First-principles data

Crystal	Case	Theory	Remark	ε(0/-2) − E<sub>VBM</sub>, 4H-SiC [eV]
O_i near the SiO<sub>2</sub>/4H-SiC(1-100) interface	5.5 Å into 4H-SiC from interface 2, bonded to 1 C + 1 Si at charge 0 and to 4 Si at charge -2	HISS	one site in one model; its depth differs with its charge; the same calculation in HSE06 missed its lab check	2.97